{"formula": "S2 Sc3 Te1", "sg": "P-3m1", "xc": "r2SCAN+rVV10", "near-Fermi-level density of states (DOS, window half-width ≈ 0.4 eV) [states/eV per atom]": 0.566}
{"formula": "Al2 Co1 Cu2 Nb1", "sg": "Pmma", "xc": "r2SCAN+rVV10", "near-Fermi-level density of states (DOS, window half-width ≈ 0.4 eV) [states/eV per atom]": 0.534}
{"formula": "Ba2 Mn1 N3", "sg": "P-1", "case": "at the lattice parameters of Ca2MnN3", "xc": "WC", "near-Fermi-level density of states (DOS, window half-width ≈ 0.4 eV) [states/eV per atom]": 0.319}
{"formula": "Cr1 S2 Sn1", "sg": "R-3m", "case": "magnetic ordering: UUD", "xc": "DFT (r2SCAN)", "near-Fermi-level density of states (DOS, window half-width ≈ 0.4 eV) [states/eV per atom]": 0.325, "spin polarisation near the Fermi level [%]": 18.78, "maximum spin magnetic moment on a single atom [Bohr magnetons]": 2.711, "E − E(FM start) [meV per Cr atom]": 0.883}
{"formula": "Co6 Ir1 Pt1 Si4", "sg": "Pm", "case": "(001)-plane biaxial strain: -1%", "xc": "DFT (r2SCAN)", "near-Fermi-level density of states (DOS, window half-width ≈ 0.4 eV) [states/eV per atom]": 0.544, "spin polarisation near the Fermi level [%]": -31.13, "maximum spin magnetic moment on a single atom [Bohr magnetons]": 1.222}
{"formula": "Co2 Ni1 Ru3 Ti1 W1", "sg": "I2_12_12_1", "xc": "DFT-PBEsol", "near-Fermi-level density of states (DOS, window half-width ≈ 0.4 eV) [states/eV per atom]": 0.987}
{"formula": "KPdAu3C6N6", "sg": "P312", "xc": "TPSS", "remark": "doubtful: the average over energy may be far from the value at the Fermi level itself, and can even change the other way", "near-Fermi-level density of states (DOS, window half-width ≈ 0.4 eV) [states/eV per atom]": 0.329}
{"formula": "Y3Cu2Pd2Ga4", "sg": "Cm", "xc": "MS0", "near-Fermi-level density of states (DOS, window half-width ≈ 0.4 eV) [states/eV per atom]": 0.567}